Task: estimate the the study of adsorption in HSE06 (starting from r2SCAN's structures) result for delafossite silver ferrite(011̄2) surface (No. 166) (slab: large).
Answer: adsorption energy of CO by HSE06 -0.01 eV

Q: What does HSE06+D3 give for Sr19In2Sn19O40 (C2)?
A: The calculated band gap with spin-orbit coupling is 0.43 eV, the density is 5.06 g/cm³ and the energy above competing phases is 236 meV/atom.

Q: What does DFT-r2SCAN give for Hf₂ZrSi₂(1 0 0) surface (No. 127)?
A: The surface energy is 2.27 J/m2.

Q: What does DFT-r2SCAN give for the (0001) surface of Y3Th2Sn3 (P63/mcm) (remark: on (0001), C next to Th, H to Th and Y)?
A: The energy of CH4's fragments side by side in r2SCAN is -0.85 eV.

Q: What does DFT-r2SCAN give for a single rhenium impurity atom in cubic niobium carbide?
A: The heat of solution of Re on Nb's site is 1.55 eV, the heat of solution of Re on Nb's site at saturation is 1.68 eV, the change of volume by one atom of Re on Nb's site is -2.7 Å³ and the binding energy of Re on Nb's site with a vacancy is 0.43 eV.

Task: estimate the DFT-r2SCAN result for Pt₃Cd (No. 221).
Answer: shear modulus 55 GPa and Young's modulus 153 GPa

Task: estimate the DFT-HSE06 result for Be₃AlN₃ (No. 194).
Answer: calculated band gap 5.44 eV

Q: What does DFT-r2SCAN give for La₂Si (No. 189)?
A: The bulk modulus is 42 GPa.

Q: What does DFT-r2SCAN give for Os₃Ir (No. 59)?
A: The density is 22.55 g/cm³, the energy above competing phases is -1 meV/atom, the cohesive energy is 7.88 eV/atom and the states at Fermi level is 0.66 per eV per atom.

Q: What does r2SCAN+DMFT at 600 K with a fixed double counting, paramagnetic give for HfMnIr₂ (No. 225) (double counting: fixed, kelvin: 600)?
A: The paramagnet's gap by DMFT is 0.0 eV, the paramagnet's largest lasting local moment along one axis by DMFT is 3.98 μB and the largest instantaneous local moment along one axis by DMFT is 4.08 μB.

Task: estimate the DFT-HSE06 result for Al₄SbSiTe₃ (No. 12).
Answer: calculated least direct gap 1.66 eV and calculated band gap with spin-orbit coupling 1.23 eV

Q: What does r2SCAN+rVV10 give for CuGaTeS(1 0 1) surface (No. 24)?
A: The surface energy is 0.49 J/m2.

Q: What does DFT-r2SCAN give for ordered In₀.₅Ga₀.₅S (No. 31)?
A: The static permittivity that screens a point charge is 12.5.

Task: estimate the r2SCAN+rVV10 result for GaCr₈Te₁₆ (No. 166).
Answer: largest atomic moment 3.17 μB, magnetisation 0.00 T, size of the spin polarisation at Fermi level 0.00 % and lead of parallel spins over the best other order -5 meV per magnetic atom

Q: What does DFT-r2SCAN give for the (0001) surface of Pb2TeO6 (P312) (remark: may be polar)?
A: The surface energy is 1.08 J/m2.

Task: estimate the DFT-HSE06 result for Pb₁₅Zr₁₆O₄₅(TeO₃) (No. 1).
Answer: formation energy -2.50 eV/atom

Task: estimate the r2SCAN+U, scaled to measurement result for tetragonal inverse spinel zinc germanate.
Answer: energy of Mn²⁺'s emission from r2SCAN+U 2.39 eV

Task: estimate the r2SCAN+U result for Ca₃CuFe₁₂Ti₁₆O₄₈ (No. 8).
Answer: formation energy -2.69 eV/atom

Q: What does r2SCAN+rVV10 give for CsV₆Sb₆ (No. 12)?
A: The density is 6.41 g/cm³, the cohesive energy is 3.96 eV/atom and the states at Fermi level is 0.348 per eV per atom.

Q: What does DFT-r2SCAN give for ordered NiGe₀.₈Si₀.₂ (No. 14)?
A: The density is 7.81 g/cm³, the energy above competing phases is 19 meV/atom, the cohesive energy is 4.64 eV/atom and the states at Fermi level is 0.28 per eV per atom.

Q: What does r2SCAN+rVV10 give for CsV3O8 (P21/m)?
A: The density is 4.03 g/cm³, the energy above competing phases is -21 meV/atom and the cohesive energy is 5.78 eV/atom.

Task: estimate the DFT-HSE06 result for phosphorus trioxide (No. 11).
Answer: calculated least direct gap 4.88 eV

Task: estimate the r2SCAN+U result for NaNd3CuHf(SO4)4(TeO3)4 (P1).
Answer: formation energy -2.11 eV/atom

Q: What does DFT-r2SCAN give for TaTcC2 (Imm2)?
A: The bulk modulus is 345 GPa.

Q: What does RPA, on RPBE's structures give for the (010) surface of PdRuTe4 (P21/c) (sites: 2)?
A: The adsorption energy of CO in the RPA is -1.54 eV.

Task: estimate the DFT-r2SCAN result for NiBe₃(1 0 0) surface (No. 51) (remark: on the second side of (100), with the saddle 0.18 eV below the gas).
Answer: barrier to splitting gaseous H2S in r2SCAN 0.00 eV

Q: What does DFT-r2SCAN give for SrAc2O4 (I-42d)?
A: The bulk modulus is 97 GPa.

Q: What does DFT-r2SCAN give for TiFeRuSi (No. 216)?
A: The calculated band gap is 0.59 eV.

Q: What does DFT-r2SCAN give for the (211) surface of SnGe20Si11 (I-42m) (remark: may be polar)?
A: The surface energy is 1.25 J/m2.

Q: What does DFT-HSE06 give for Ga₄Ge₃O₁₂ (No. 10)?
A: The least vertical distance from the electrons' band to the next, near its edge, in HSE06, up to 5 eV is 1.44 eV.

Q: What does r2SCAN+U give for Sm₂NiMnO₆ (No. 14)?
A: The bulk modulus is 186 GPa.

Experiment gives ZnO (wurtzite, P63mc) an electron mass of 0.27 m_e.
Task: estimate the HSE06 with spin-orbit coupling where it matters, over all directions result for rock-salt ZnO (Fm-3m).
Answer: mean electron effective mass 0.23 m_e